## clean Si(001)-2×1, strained by −3.0% in its plane, reaction PH3(g) → PH2* + H* (dissociative adsorption) at the two atoms of one dimer (bare Si and bare Si), 2.22 nm² cell
HSE06-D3(BJ)//r2SCAN+rVV10 results
remark: r2SCAN+rVV10 missed its lab check on barriers
Ea (relative to the adsorbed state): 0.89 eV
ETS relative to separated reactants: -0.57 eV
ΔE‡_rev: 1.80 eV

## α-cristobalite SiO2(101) with 4.9 Q3 silanols (single Si-OH) per nm², reaction O-TaCl4* + BEt3 → O-TaEtCl3* + BEt2Cl (ligand swap with a co-reactant; following O-H* + TaCl5 → O-TaCl4* + HCl; the grafted Ta is bonded to one O and one OH of the surface), 1.63 nm² supercell
RPBE//r2SCAN+rVV10 results
remark: not checked against measurements; a higher saddle may lie on the way
Ea (relative to the adsorbed state): 1.01 eV
ETS relative to separated reactants: 1.48 eV
reverse barrier from the adsorbed products: 0.60 eV
effective energy barrier including the desorption step (largest climb from any state to any later state): 1.48 eV